First-principles data

LAK on r2SCAN geometries predicts that an O vacancy (charge +1; the missing O was bonded to 2 Ga and 1 Zn; nearest metals Ga at 1.8 Å, Zn at 2.1 Å, Ga at 2.5 Å, In at 3.4 Å and In at 3.7 Å) in a-InGaZnO₄ (low density, 5.24 g/cc) (remark: not checked against measurements; a learned potential made the glass; this form is never the stable one in HSE06) has an In, Ga and H hyperfine-induced ESR width (SD of the full spectrum about its centre) of 141.1 mT, a standard deviation of the full EPR spectrum due to In, Ga and H hyperfine splittings excluding the largest-contributing nucleus of 7.7 mT and a normalized participation ratio of the spin density (~170-atom cell) of 0.029.